[PBEsol on rescaled r2SCAN geometries] cubic NiSi₂ in No. 225, free-standing (111) slab, 0.93 nm thick,, 9-atomic-layer slab, both surfaces Si-terminated, unrelaxed spacing of 0.78 Å to the subsurface Ni layer, T = 300 K, transport along [10-1] (remark: not checked against measurements): ballistic conductance per unit width G/W = 6.79 G₀/nm, G_ballistic/A = 0.563 ×10¹⁵ S/m², area-normalized ballistic conductance relative to bulk = 0.964, relative conductivity σ/σ_bulk (constant-τ approximation, same τ for both) = 0.932